First-principles data

formula; system; functional; remark; result
bare cubic TaN(100), distorted; "surface Ta atom (bonded to 5 N, and to Cl of the adsorbate; 0.5 Å below the adsorbate-free surface's top heavy atom; one of 3 alike) beside reacted GaCl3 (split into Cl2Ga (on Ta) and Cl (on Ta)), coverage 0.65 per nm²"; r2SCAN ΔSCF on r2SCAN+rVV10 geometries; "its lab check passed, but had no case like this; the thin slab distorts; the surface is metastable, as it has a lower form; the slab is probably too thin, so it may be 0.4 eV off; its calibration, in a metal, may not carry over; other products may be lower"; BE(Ta 4f7/2) relative to the Fermi edge with single-line experimental calibration 24.04 eV
bare Ta(110); "surface Ta atom (bonded to 10 Ta, and to 2 F of the adsorbate; 0.1 Å above the adsorbate-free surface's top heavy atom) beside reacted XeF2 (split into Xe (with no bond to the surface) and 2 × F (on Ta)), coverage 0.81 per nm²"; PBEsol ΔSCF on r2SCAN+rVV10 geometries; "its lab check passed, but had no case like this; other products may be lower"; "BE(Ta 4f7/2) relative to the Fermi edge with single-line experimental calibration 22.39 eV; ΔE_B(Ta 4f7/2) relative to the substrate line 0.83 eV"